Computed values

| compound | space group | theory | theoretical E_g [eV] |
|---|---|---|---|
| tetragonal KHBr₂ | I4/mcm | HSE06 | 5.6 |